Calculated properties

* amorphous In-Ga-Zn-O (In:Ga:Zn = 3:1:1), Ga atom (bonded to 4 O; 3.98 Å from the defect) at interstitial H (charge -1; as H on metal; nearest metals Zn at 1.6 Å, In at 1.9 Å, In at 3.0 Å, In at 3.4 Å and In at 3.5 Å): r2SCAN (remark: not checked against measurements; a learned potential made the glass; usually not the lowest form at this charge; without the cell's charged background, about 0.2 eV higher per unit of positive charge; with the core hole its sign may differ) initial-state Ga 1s core-level binding energy shift relative to the Ga average in the defect-free film -0.40 eV, initial-state contribution to the Ga 1s binding energy shift, referenced to the same atom with no defect present -0.35 eV
* aqueous cleavage of the Ga-O bond of Ga(OH)2(H2O)-OSn(OH)3 (a cluster model of an oxide of In, Ga, Zn or Sn, such as IGZO or ITO) by HF2⁻, 1 M etchant, 3 more waters treated explicitly, bond from the metal to the incoming group forms first: ωB97M-V/SMD//B3LYP-D4 (remark: this method missed its lab check; the metal has fewer neighbors than in many solids, so may react far more easily than its film; the metal may hold too few waters; ωB97M-V's barriers on metals are below measured ones; forms with a further bridge, which can be much lower, were left out) activation free energy at 25 °C (largest rise from the reactants or any earlier minimum) 36.4 kJ/mol, log10 of the pseudo-first-order Eyring rate constant per bond in s⁻¹ at 25 °C and 1 mol/L etchant 6.4
* melt-quenched amorphous InGaZnO4 (quench rate 3 K/ps), In atom (neighbours O at 2.19, 2.20, 2.20, 2.29 and 2.63 Å; H at 1.76 Å; nearest metal Zn at 3.03 Å; 1.76 Å from the defect) at an O vacancy holding two H (charge 0; as two H on metals; the missing O was bonded to 2 In and 2 Zn; nearest metals In at 2.0 Å, Zn at 2.0 Å, Zn at 2.2 Å, In at 2.7 Å and Ga at 3.3 Å): r2SCAN (remark: such values missed their lab check, which had only other elements; a learned potential made the glass) ¹¹⁵In nuclear quadrupole coupling constant (C_Q) -330 MHz, asymmetry parameter of the nuclear quadrupole interaction 0.39
* formation of WO(N(CH3)2)F3 and SiH3F from WOF4 and SiH3N(CH3)2 by gas-phase ligand exchange: PBE0-D3(BJ)//ωB97X-D3(BJ) (remark: not checked against measurements) enthalpy change from reactants to products at 298 K -53.9 kJ/mol
* V_Si near the interface of Si0.5Ge0.5 grown pseudomorphically on Si(001), 2.0 Å into the Si from interface 1, at a site bonded to 4 Si, Fermi level at the VBM of Si0.5Ge0.5, against Si: HISS (remark: one site in one model; not checked against measurements) defect formation energy in charge state -2 5.71 eV
* alpha-quartz SiO2 (space group P3221), C on Si's site next to S on O's site, charge +1, spin 1/2, about C1 symmetry, nucleus: O with 2 Si at 1.61 Å, 3.29 Å from the atom with the most spin: r2SCAN on HSE06 geometries eQV_zz/h at the ¹⁷O nucleus -5.03 MHz, Voronoi atomic spin population ρ 0.018 electrons
* interfacial diffusion of C at the Rh(111)/Ti(0001) coincidence interface, 16:13 surface unit cells, twist angle 13.9°, in-plane strain in Ti of 1.6% and 1.6%: RPBE (remark: the same calculation in r2SCAN missed its lab check; an idealized interface; the defect probably lies lower away from the interface) energy difference between interstitial C and the most stable state of C there 0.00 eV
* wurtzite AlN with 12.5% Sr and 12.5% Hf on the cation sublattice, stress-free, Al36Sr6Hf6N48 SQS supercell, one configuration, monodomain: LDA (remark: the same calculation in r2SCAN+rVV10 missed its lab check) piezo coefficient d33 9.9 pm/V, piezo coefficient d31 -4.3 pm/V, piezo coefficient d15 -4.8 pm/V, substrate-clamped piezoelectric response d33,f along c 6.02 pm/V
* bare Mo(110), N atom (bonded to C and Mo, and to Mo of the surface; one of 2 alike) of intact adsorbed Mo(NtBu)2(NMe2)2, coverage 0.65 per nm²: r2SCAN ΔSCF on r2SCAN+rVV10 geometries (remark: its lab check passed, but had no case like this; at best metastable, as a reacted form is lower) N 1s core-level binding energy (CLBE, Fermi-level reference, aligned to one measured peak) 396.77 eV
* gas-phase dissociative attachment (e + TaF5(AsH3) → AsH3 + TaF5⁻): CCSD(T)//ωB97X-D3(BJ) (remark: not checked against measurements) thermochemical reaction threshold ΔE(0 K) -0.71 eV
* Si3H8 adsorbed on Si-terminated CoSi2(111) precovered with 2.7 Me-amd per nm², 1.49 nm² cell, Me-amd: N,N'-dimethylacetamidinate: r2SCAN+rVV10//rev-vdW-DF2 (remark: the same calculation in rev-vdW-DF2 missed its lab check on clean surfaces; the layer has a lower arrangement that the search missed; the clean surface's cell may differ in width) adsorption energy difference from the bare surface (positive if weaker) -0.02 eV
* Ta2N (space group P-3m1, No. 164), isolated [0001] wire in vacuum, 0.79 nm in diameter,, wire stoichiometry Ta12N6, 18 atoms in the 1D unit cell: r2SCAN bond deficit of the ideal cut normalised to the bulk bond count (r_cut = 2.61 Å) 28 %, fraction of undercoordinated atoms in the ideal bulk-cut structure 67 %
* α-Al2O3, zirconium replacing aluminum neighboring fluorine replacing oxygen (Zr_Al–F_O), charge +1, spin 1/2, about C1 symmetry, nucleus: Zr with 5 O at 1.99 to 2.16 Å and 1 F at 2.12 Å, part of the defect and with the most spin: r2SCAN on HSE06 geometries Voronoi atomic spin population ρ 0.669 electrons
* MoSi2 (space group I4/mmm, No. 139), silicon vacancy (V_Si): PBEsol (remark: the same calculation in r2SCAN missed its lab check on diffusion in compounds; may not be converged with the cell's size) activation enthalpy of diffusion perpendicular to c, ΔHf + ΔHm, at stoichiometry and 300 °C 2.95 eV, defect formation energy plus migration barrier along the c axis, stoichiometric crystal at 300 °C 3.54 eV
* unmodified rhenium (0001), ordered monolayer of the carboxylic acid C13H26O2 (R-COOH → RCOO* + ½ H2, R = dodecyl), packing density 4.36 molecules/nm², 2 per supercell: rev-vdW-DF2 (remark: this kind of calculation missed its lab check; such changes were mostly too negative) work function shift ΔΦ on coating -1.73 eV
* a Si dangling bond (backed by two Si and one O) near the interface of HfSiO4 on Si(001), 0.6 Å into the Si from interface 2, the lower (001) face of Si against HfSiO4, total charge +1, reaction: Si-H → bare Si + H in a nearby bond: HISS + transition-state theory with a kT/h prefactor (remark: one path at one site in one model; the products have a lower arrangement; the same calculation in HSE06 missed its lab check) log10 of the ZPE-corrected reverse rate constant in s⁻¹ at 125 °C 6.1, log10 of the ZPE-corrected reverse rate constant in s⁻¹ at 400 °C 9.1